DFT results

the HfGeS(100) surface (P4/nmm, tetragonal) (7.2-Å-thick slab) was studied in r²SCAN (remark: doubtful), where its density of states within about 0.2 eV of the Fermi level equals 0.038 states/eV per atom.
Within GGA-PBEsol, the (110) facet of Zr-Rh-Zn compound Zr5RhZn4 (P4/mmm, tetragonal) (7.0-Å-thick slab) is found to have a density of states within about 0.2 eV of the Fermi level of 1.128 states/eV per atom.
Within LDA, a (010)-oriented film of titanium monosilicide (roughly 8 Å in thickness, outermost Ti sites occupied by Hf) is found to have a density of states within about 0.2 eV of the Fermi level of 0.722 states/eV per atom.
Within r²SCAN, Zr3RhCo2Ga3 (P-62m) is found to have a density of states within about 0.2 eV of the Fermi level of 0.641 states/eV per atom.
Within vdW-DF-cx, the YGeBi(001) surface (Cmcm, orthorhombic) (12.4-Å-thick slab) is found to have a density of states within about 0.2 eV of the Fermi level of 0.503 states/eV per atom.
A (010)-oriented film of Ru-Ga-Al compound Ru3Ga2Al (approximately 13 Å thick, {110} in cubic notation, with silicon replacing the outermost gallium) was studied in vdW-DF3-opt1, where its density of states within about 0.2 eV of the Fermi level equals 0.773 states/eV per atom.
The (110) facet of hafnium zirconium iridium nitride Hf2ZrIrN (Cmcm, orthorhombic) (9.3-Å-thick slab) was studied in HSE, where its density of states within about 0.2 eV of the Fermi level equals 0.525 states/eV per atom.
The (100) facet of yttrium nickel antimonide YNi2Sb2 (P4/nmm, tetragonal) (8.7-Å-thick slab) was studied in HSE, where its density of states within about 0.2 eV of the Fermi level equals 0.384 states/eV per atom.
The (100) facet of Ni-Au-In compound Ni2AuIn2 (P4/mbm, tetragonal) (13.7-Å-thick slab) was studied in r²SCAN, where its density of states within about 0.2 eV of the Fermi level equals 0.527 states/eV per atom.
The (010) facet of Ir-In compound IrIn (C2/m, monoclinic) (6.7-Å-thick slab) was studied in LDA, where its density of states within about 0.2 eV of the Fermi level equals 0.779 states/eV per atom.
Within GGA-PBEsol, the (101) facet of Ag-Cu compound AgCu9 (P4/mmm, tetragonal) (7.7-Å-thick slab) (remark: doubtful: the k-mesh, or the interpolation on it, may be too coarse) is found to have a density of states within about 0.2 eV of the Fermi level of 0.319 states/eV per atom.
Within r²SCAN, the (11-20) facet of iridium rhodium zinc silicide IrRhZn4Si2 (P-6m2, hexagonal) (4.0-Å-thick slab) is found to have a density of states within about 0.2 eV of the Fermi level of 0.566 states/eV per atom.
RbK2PtO4 (I-4m2) was studied in r2SCAN+D3(BJ)-ATM, where its density of states within about 0.2 eV of the Fermi level equals 1.473 states/eV per atom.
A (11-20)-oriented film of Sr-Cu compound SrCu (roughly 8 Å in thickness, outermost Cu sites occupied by Ag) was studied in optB88-vdW, where its density of states within about 0.2 eV of the Fermi level equals 0.569 states/eV per atom.
the cobalt aluminum silicide Co2AlSi2 (P-3m1, trigonal) was studied in r²SCAN, where its density of states within about 0.2 eV of the Fermi level equals 0.284 states/eV per atom.
The (11-20) surface of CaNiO3 (R-3c) (8.0 Å film) was studied in BEEF-vdW, where its density of states within about 0.2 eV of the Fermi level equals 0.803 states/eV per atom.
Within r2SCAN+SOC, the (111) facet of Cu-Sn compound CuSn2 (Fm-3m, cubic) (18.5-Å-thick slab) is found to have a density of states within about 0.2 eV of the Fermi level of 0.431 states/eV per atom.
CrRu2 (C2/m) was studied in HSEsol, where its density of states within about 0.2 eV of the Fermi level equals 0.655 states/eV per atom.
The (11-20) surface of GaAlAs2 (P-3m1) (7.5 Å film) was studied in r²SCAN, where its density of states within about 0.2 eV of the Fermi level equals 0.365 states/eV per atom.
Within HSE, the (100) facet of Pd-Au compound Pd8Au (I4/mmm, tetragonal) (16.5-Å-thick slab) is found to have a density of states within about 0.2 eV of the Fermi level of 1.179 states/eV per atom.
The (110) facet of Mg-Cu-Al compound Mg2CuAl (P4mm, tetragonal) (6.4-Å-thick slab) was studied in GGA-PBEsol (remark: doubtful), where its density of states within about 0.2 eV of the Fermi level equals 0.495 states/eV per atom.
Within LDA, the WC-type ZrSe(11-20) surface (10.6-Å-thick slab) is found to have a density of states within about 0.2 eV of the Fermi level of 0.763 states/eV per atom.
Within GGA-PBEsol, the (100) surface of CaFe2SiP (I4mm) (7.7 Å film) is found to have a density of states within about 0.2 eV of the Fermi level of 0.785 states/eV per atom, a spin polarisation near the Fermi level of -34.55 % and a largest spin moment on one atom of 1.604 μB.
Within GGA-PBEsol, a (010)-oriented film of copper antimonide Cu5Sb (roughly 8 Å in thickness, outermost Sb sites occupied by Bi) (remark: doubtful) is found to have a density of states within about 0.2 eV of the Fermi level of 0.245 states/eV per atom.
The (001) surface of UMn4P2 (P42/mnm) (3.6 Å film) was studied in GGA-PBEsol (remark: doubtful), where its density of states within about 0.2 eV of the Fermi level equals 1.361 states/eV per atom, its spin polarisation near the Fermi level equals 7.34 % and its largest spin moment on one atom equals 0.914 μB.
Within HSE, a (110) film of IrCu (about 8 Å thick ({110} on the underlying tetragonal axes), with Ni for the outermost Cu) is found to have a density of states within about 0.2 eV of the Fermi level of 0.408 states/eV per atom, a spin polarisation near the Fermi level of -33.03 % and a largest spin moment on one atom of 1.126 μB.
Within HSEsol, a (100)-oriented film of Au-Ag-In compound Au6AgIn2 (roughly 9 Å in thickness, outermost In sites occupied by Sn) is found to have a density of states within about 0.2 eV of the Fermi level of 0.292 states/eV per atom.
Within OFR2, the (100) facet of La-Au compound LaAu6 (C2/c, monoclinic) (7.7-Å-thick slab) (remark: doubtful) is found to have a density of states within about 0.2 eV of the Fermi level of 0.282 states/eV per atom.
Mg6CuZn (I4/mmm) was studied in EV93, where its density of states within about 0.2 eV of the Fermi level equals 0.372 states/eV per atom.
Within LDA, the (110) facet of Sc-Fe-In compound Sc2FeIn (P4/mmm, tetragonal) (4.5-Å-thick slab) is found to have a density of states within about 0.2 eV of the Fermi level of 0.954 states/eV per atom.
Within HISS, a (10-10)-oriented film of Ca-Cu compound Ca2Cu3 (roughly 11 Å in thickness, outermost Ca sites occupied by Sr) (remark: doubtful) is found to have a density of states within about 0.2 eV of the Fermi level of 0.487 states/eV per atom.
Within GGA-PBEsol, the Mo-Pt compound MoPt2 (Immm, orthorhombic) is found to have a density of states within about 0.2 eV of the Fermi level of 0.613 states/eV per atom and a mean Fermi velocity of 5.324 10⁵ m/s.